DFT results

formula  case  theory  remark  result
F-Si(100) surface (2×1, 1 F on each dimer atom)  etch step (*Si)2(*SiF)SiF + HF(g) → (*Si)(*SiF)SiF2 + *SiH (HF breaking the Si-Si back bond; biaxially strained by -2%), A_cell = 1.14 nm²  r2SCAN+rVV10  this method missed its lab check on barriers  activation barrier relative to the adsorbed reactants 1.57 eV; saddle-point energy relative to the separated-reactant asymptote 1.15 eV; activation energy of the reverse reaction 1.90 eV; overall activation energy (maximum energy increase from any state to any subsequent state) 1.57 eV
a-SiO2 (4.1 OH/nm²)  reaction O-H* + Mo(C6H6)2 → O-Mo(C6H6)(C6H6·H)* at a full inhibitor layer of (dimethylamino)trimethylsilane (bound by SiMe3(NMe2) + H* → SiC3H9* + C2H7N; 2.8 per nm²), in-plane cell area 1.45 nm²  rev-vdW-DF2//r2SCAN+rVV10  not checked against measurements; a spectator ligand has slipped on or left its metal; one patch of a glass that a learned potential made; the slab has a lower form  activation energy from the adsorbed state 3.47 eV